Crystal & Symmetry & System & Functional & Remark & Electron work function [eV] \\
\hline
LaYSeS(11-20) surface & R3m & 4.0 Å film & DFT-HSE06 & - & 2.58 \\
GdFe2B2(101) surface & I4/mmm & 10.0 Å film & DFT-PBEsol & - & 4.86 \\
HfPdCuIn(110) surface & F-43m & 13.6 Å film & DFT-r2SCAN & - & 4.29 \\
Mg6Pd2Cu(11-20) surface & P-3m1 & 9.1 Å film & vdW-DF3-opt2 & - & 4.01 \\
Pd4Te & P-421c & (101) surface, 7.9 Å film & vdW-DF3-opt1 & - & 4.73 \\
BaLa2Co & R-3m & (11-20) surface, 6.0 Å film & DFT-r2SCAN & - & 2.38 \\
CaVGe3(10-10) surface & P63/mmc & 15.9 Å film & DFT-r2SCAN & - & 4.15 \\
MoIr2(010) surface & Cmcm & 14.3 Å film & DFT-r2SCAN & - & 5.50 \\
IrCo3Te8 & C2/m & nanosheet, 1 layer & MS-PBEl & doubtful & 4.95 \\
ScAl2(11-20) surface & P6/mmm & 6.7 Å film & DFT (LDA) & - & 4.09 \\
Ta4W5(10-10) surface & P-3m1 & 11.7 Å film & DFT-HSE06 & - & 4.14 \\
LaIrAl3 & I4mm & (100) surface, 8.6 Å film & r2SCAN+D3(BJ) & - & 3.86 \\
Ba2Al(10-10) surface & P-62m & 22.7 Å film & DFT (LDA) & - & 0.64 \\
ScHf2Zn9(100) surface & C2/m & 4.2 Å film & DFT-r2SCAN & - & 4.17 \\
Ta2Al3 & Fdd2 & (100) surface, 4.6 Å film & DFT-HSE06 & - & 4.53 \\
BaCd & - & (110) film, about 9 Å thick, with Ca for the outermost Ba & DFT-r2SCAN & - & 3.08 \\
ScPtIn2(100) surface & I4/mmm & 6.7 Å film & DFT (LDA) & - & 4.06 \\
V5Mo3(110) surface & P4/mmm & 4.3 Å film & r2SCAN+rVV10 & - & 4.67 \\
ScAu2Al & Fm-3m & (110) surface, 6.9 Å film & DFT-HSE06 & - & 4.06 \\
Sc5Pd4Au & P4/mmm & (110) surface, 9.2 Å film & DFT-HSE06 & - & 3.50 \\
Ni5SnAs2(001) surface & Immm & 16.7 Å film & DFT-PBEsol & - & 4.98 \\
MgNb2Rh3(110) surface & P4/mmm & 4.1 Å film & HISS & - & 4.14 \\
Ru3Ir(100) surface & Imm2 & 5.4 Å film & DFT (LDA) & - & 4.63 \\
HfZrSe2Te2 & Pm & nanosheet, 1 layer & rVV10 & - & 4.92 \\